{"formula": "Re5Si", "sg": "Cmmm", "case": "on the lattice of Re5Ga", "xc": "MS-B86bl", "D(E) averaged from about 0.2 eV below to about 0.2 eV above E_F [states/eV per atom]": 1.005}
{"formula": "NOSn6", "sg": "R-3", "xc": "DFT-PBEsol", "D(E) averaged from about 0.2 eV below to about 0.2 eV above E_F [states/eV per atom]": 0.560, "elastic tensor component C11 [GPa]": 77.18, "elastic tensor component C12 [GPa]": 66.34, "elastic tensor component C13 [GPa]": 59.18, "elastic tensor component C33 [GPa]": 74.59, "elastic tensor component C44 [GPa]": -5.69}
{"formula": "Mn-W-In compound Mn4WIn3", "sg": "P4/mmm", "case": "at the lattice parameters of Ti4WIn3", "xc": "DFT-r2SCAN", "D(E) averaged from about 0.2 eV below to about 0.2 eV above E_F [states/eV per atom]": 0.626, "DOS spin polarization near E_F [%]": 1.72, "largest local magnetic moment (spin contribution) [Bohr magnetons]": 3.959}
{"formula": "CGe2Si2", "sg": "Imm2", "case": "under 4 GPa", "xc": "DFT-r2SCAN", "D(E) averaged from about 0.2 eV below to about 0.2 eV above E_F [states/eV per atom]": 0.069}
{"formula": "scandium platinum aluminum germanide Sc2PtAl4Ge2", "sg": "I4/mmm", "xc": "TPSS", "D(E) averaged from about 0.2 eV below to about 0.2 eV above E_F [states/eV per atom]": 0.402}
{"formula": "lanthanum phosphide", "sg": "Pm-3m", "xc": "SCAN", "D(E) averaged from about 0.2 eV below to about 0.2 eV above E_F [states/eV per atom]": 0.273}
{"formula": "cobalt tungsten arsenide CoWAs2", "sg": "P63/mmc", "xc": "DFT-HSE06", "D(E) averaged from about 0.2 eV below to about 0.2 eV above E_F [states/eV per atom]": 0.376, "isotropic shear modulus μ (Hill approximation) [GPa]": 114.8, "polycrystalline Young's modulus (Hill) [GPa]": 289.4, "elastic tensor component C11 [GPa]": 313.1, "elastic tensor component C12 [GPa]": 126.4, "elastic tensor component C13 [GPa]": 149.3}
{"formula": "Mo-Cu compound MoCu", "sg": "Pmma", "xc": "DFT (LDA)", "D(E) averaged from about 0.2 eV below to about 0.2 eV above E_F [states/eV per atom]": 0.741, "average Fermi velocity [10⁵ m/s]": 4.045}
{"formula": "ruthenium aluminum silicide Ru3Al2Si", "sg": "Cmmm", "xc": "r2SCAN+rVV10", "D(E) averaged from about 0.2 eV below to about 0.2 eV above E_F [states/eV per atom]": 0.560}
{"formula": "Ir-Cu-Ni compound Ir4CuNi3", "sg": "Fmm2", "xc": "DFT (LDA)", "D(E) averaged from about 0.2 eV below to about 0.2 eV above E_F [states/eV per atom]": 1.293}
{"formula": "Hf2IrSi2", "sg": "P4/mbm", "case": "+4.5% shear strain between [100] and [001]", "xc": "rSCAN", "D(E) averaged from about 0.2 eV below to about 0.2 eV above E_F [states/eV per atom]": 0.381}
{"formula": "V-Cu compound V2Cu", "sg": "Fmmm", "case": "(001) in-plane biaxial strain of +2.4%", "xc": "DFT-HSE06", "remark": "doubtful: the k-mesh, or the interpolation on it, may be too coarse", "D(E) averaged from about 0.2 eV below to about 0.2 eV above E_F [states/eV per atom]": 0.594}
{"formula": "C2Ge3Si3", "sg": "Pm", "case": "(001) in-plane biaxial strain of +0.5%", "xc": "DFT-r2SCAN", "D(E) averaged from about 0.2 eV below to about 0.2 eV above E_F [states/eV per atom]": 0.126, "strain energy [meV atom⁻¹]": 0.533, "mean in-plane normal stress in the tension-positive convention [GPa]": 1.150}
{"formula": "Hf2TiSe3Te3", "sg": "P3m1", "xc": "DFT-HSE06", "D(E) averaged from about 0.2 eV below to about 0.2 eV above E_F [states/eV per atom]": 0.142}
{"formula": "Cu-Al compound Cu6Al", "sg": "R-3", "xc": "DFT-PBEsol", "D(E) averaged from about 0.2 eV below to about 0.2 eV above E_F [states/eV per atom]": 0.307}
{"formula": "scandium platinum antimonide ScPt5Sb", "sg": "P4/mmm", "case": "under 3 GPa", "xc": "DFT-HSE06", "D(E) averaged from about 0.2 eV below to about 0.2 eV above E_F [states/eV per atom]": 0.087}
{"formula": "CsRbNbCl4Br2", "sg": "I-4m2", "case": "+3% uniaxial strain along [001]", "xc": "DFT-r2SCAN", "D(E) averaged from about 0.2 eV below to about 0.2 eV above E_F [states/eV per atom]": 1.208, "strain energy [meV atom⁻¹]": 0.962, "axial stress under uniaxial loading (tensile positive) [GPa]": 0.397}
{"formula": "niobium cobalt nickel silicide Nb3CoNi2Si3", "sg": "P3m1", "xc": "DFT-PBEsol", "D(E) averaged from about 0.2 eV below to about 0.2 eV above E_F [states/eV per atom]": 0.482}
{"formula": "V-Fe-Ir compound VFeIr2", "sg": "Pmmm", "xc": "DFT-r2SCAN", "remark": "doubtful", "D(E) averaged from about 0.2 eV below to about 0.2 eV above E_F [states/eV per atom]": 0.734, "average Fermi velocity [10⁵ m/s]": 3.847, "DOS spin polarization near E_F [%]": -51.40, "isotropic shear modulus μ (Hill approximation) [GPa]": 119.1, "polycrystalline Young's modulus (Hill) [GPa]": 310.0, "largest local magnetic moment (spin contribution) [Bohr magnetons]": 3.195}
{"formula": "NbSn", "sg": "I4/mmm", "xc": "DFT (LDA)", "D(E) averaged from about 0.2 eV below to about 0.2 eV above E_F [states/eV per atom]": 0.760, "average Fermi velocity [10⁵ m/s]": 3.474}
{"formula": "CSi4Sn3", "sg": "R3m", "case": "under 2 GPa", "xc": "DFT (LDA)", "D(E) averaged from about 0.2 eV below to about 0.2 eV above E_F [states/eV per atom]": 0.173}
{"formula": "Fe3GeO4", "sg": "I-42m", "case": "under 3 GPa", "xc": "DFT-r2SCAN", "remark": "not the ground state", "D(E) averaged from about 0.2 eV below to about 0.2 eV above E_F [states/eV per atom]": 0.352, "DOS spin polarization near E_F [%]": -100, "largest local magnetic moment (spin contribution) [Bohr magnetons]": 3.594}
{"formula": "Se2TeTi", "sg": "Pm", "xc": "r2SCAN+rVV10", "remark": "doubtful: the average over energy may be far from the value at the Fermi level itself, and can even change the other way", "D(E) averaged from about 0.2 eV below to about 0.2 eV above E_F [states/eV per atom]": 0.167}
{"formula": "scandium iron carbide ScFeC2", "sg": "Amm2", "case": "at the lattice parameters of ErFeC2", "xc": "DFT-HSE06", "D(E) averaged from about 0.2 eV below to about 0.2 eV above E_F [states/eV per atom]": 0.247, "DOS spin polarization near E_F [%]": -28.00, "largest local magnetic moment (spin contribution) [Bohr magnetons]": 2.439}